First-principles data

At the PBEsol level, the defect in Si with 3 extra As and 2 missing Si (q = +2, structure 397456) shows an E − E_start of -0.75 eV.